Computed values

At the HISS level, Cd4HgSeTe4 (space group I-4m2) shows an elastic-constant Debye temperature T_D of 170.1 K.
At the GGA-PBEsol level, Rb2AuF (space group R-3m) shows an elastic-constant Debye temperature T_D of 127.4 K.
According to GGA-PBEsol, Mg2Cd3HgSe6 (space group P3m1) has an elastic-constant Debye temperature T_D of 186.1 K.
At the GGA-PBEsol level, MoVZr2 (space group R-3m, no. 166) shows an elastic-constant Debye temperature T_D of 282.5 K.